Simulation summary

[DD-PBE0 on HSE06 geometries] ordered Hf0.5Zr0.5O2 (Pc), pair made of an Y-on-Zr substitution and a W-on-Hf substitution, polar orthorhombic phase, Hf and Zr in alternate (001) planes, charge -1, spin 1, about C1 symmetry, nucleus: Zr with 7 O at 2.04 to 2.25 Å, 3.44 Å from the atom with the most spin: net unpaired spin inside the atomic Voronoi polyhedron = 0.005 electrons
[HSE06-D3(BJ)//r2SCAN+rVV10] α-cristobalite SiO2(101) with 4.9 single silanols per nm², reaction O-SiH3* + H2Se → O-SiH2(SeH)* + H2 (co-reactant's ligand exchange; following O-H* + SiH3(NiPr2) → O-SiH3* + HNiPr2; the grafted Si is bonded to one O of the surface), 1.63 nm² cell: vacuum-referenced LUMO level of the slab after the step and desorption of any gaseous product = -1.32 eV
[HSE06 on r2SCAN geometries] non-crystalline In–Ga–Zn oxide with [In]:[Ga]:[Zn] = 4:1:1, In atom (bonded to 4 O and 1 H; to 5 O without the defect; 2.12 Å from the defect) at an O vacancy holding two H (charge +2; as one H on metal and a hydroxyl; the missing O was bonded to 3 In; nearest metals In at 2.1 Å, In at 2.1 Å, In at 2.2 Å, In at 3.0 Å and In at 3.5 Å) (remark: such values missed their lab check, which had only other elements; a learned potential made the glass; the structure isn't a minimum in HSE06): ¹¹⁵In quadrupolar coupling constant C_Q = -252 MHz
[rev-vdW-DF2 with HSE06 band edges] 1T-HfS2 (P-3m1), Pb-on-Hf substitution, with the pure elements as reservoirs (remark: not checked against measurements): E_form (EF at midgap) = 5.03 eV, most stable charge state with the Fermi level at midgap = -2 e
[r2SCAN+rVV10//rev-vdW-DF2] H abstraction from adsorbed BHOC(CH3)(CHC(CH3)(O)), giving BOC(CH3)(CHC(CH3)(O))* + H*, on Mo(111) (remark: not checked against measurements): reaction energy at infinite separation of the adsorbed species = -0.09 eV
[HSE06 + one-dimensional multiphonon theory] beta-Si3N4 (P63/m), Al on Si's site next to Si on N's site, on the N site with 3 Si neighbours at a mean 1.74 Å, net spin 0 μB at charge 0 and 1 μB at charge -1, in a metastable form at charge 0 (remark: one charge is never the lowest (negative U); the pair isn't bound at some charges; such values missed their lab check badly, and real capture can be far faster): direct nonradiative multiphonon electron capture cross section at room temperature, initial charge state 0 = 1.1e-18 cm², direct nonradiative multiphonon electron capture cross section at T = 150 K, initial charge state 0 = 5.9e-19 cm², direct nonradiative multiphonon electron capture cross section at T = 450 K, initial charge state 0 = 2.4e-18 cm², electron trapping coefficient at room temperature via direct multiphonon emission, trap charge state 0 prior to capture = 1.5e-11 cm³/s, activation energy of the electron capture cross-section near 300 K, charge state 0 = 0.04 eV
[rev-vdW-DF2] acac(ads) → CH3CCHC(CH3)O(ads) + O(ads) on Al-terminated NiAl(100), acac: acetylacetonate: r(C···O) of the scissile bond in the transition structure = 2.06 angstrom, magnitude of the TS imaginary frequency with the slab atoms held fixed = 180 1/cm, net QTAIM charge on the adsorbate in the transition state = -3.93 e, ΔZPE‡ (forward) = -0.03 eV
[RPBE] O diffusion along the Σ5(210)[001] STGB in fcc Ag (remark: the same calculation in r2SCAN missed its lab check): O_i migration barrier, [001] direction = 0.17 eV, O_i migration barrier, [1-20] direction = 0.21 eV